DFT results

Compound & Method & Remark & Binding energy of the free neutral atom to the sheet (positive if bound) [eV] \\
\hline
interstitial Ni inside the layer in free-standing monolayer 2H-WSe2 & rev-vdW-DF2 & the same atoms are lower as another defect; not checked against measurements & 2.59 \\
an adatom of K on free-standing monolayer 2H-MoS2 & r²SCAN+rVV10 & depends on the cell's size; not checked against measurements & 2.06 \\
chlorine adatom on a free-standing trigonal-prismatic (2H) MoSe₂ monolayer & rev-vdW-DF2 & not checked against measurements & 1.16 \\
W_i (intralayer) in free-standing monolayer 2H-WS₂ & rev-vdW-DF2 & the same atoms are lower as another defect; not checked against measurements & 3.21 \\
Mo_i (intralayer) in free-standing monolayer 2H-MoTe₂ & r²SCAN+rVV10 & not checked against measurements & 3.86 \\
single H adatom on a freestanding 1T-PtSe₂ monolayer & rev-vdW-DF2 & not checked against measurements & 1.50 \\